DFT results

According to PBEsol+DMFT, v_Zn⁰ in NbPd₆Zn (space group P4/mmm, #123) (supercell size: 32 atoms) has a largest lasting moment of a d shell in the paramagnet of 0.100 μB and a largest instantaneous moment of a d shell of 1.745 μB.

At the PBEsol+DMFT level, Ti₄MoWP₄ (space group P4/m, #83) shows a largest lasting moment of a d shell in the paramagnet of 0.100 μB, a largest instantaneous moment of a d shell of 1.726 μB and a mass enhancement of the quasiparticles of 1.115.

At the PBEsol+DMFT level, Ru substituting for Fe in FeAl (space group Pm-3m) (1 in 16) shows a largest lasting moment of a d shell in the paramagnet of 0.812 μB and a largest instantaneous moment of a d shell of 1.833 μB.

According to PBEsol+DMFT, Ni substituting for Zn (site 1 of 2) in CrZn6 (space group I4/mmm) (1 in 24) has a largest lasting moment of a d shell in the paramagnet of 1.857 μB and a largest instantaneous moment of a d shell of 2.639 μB.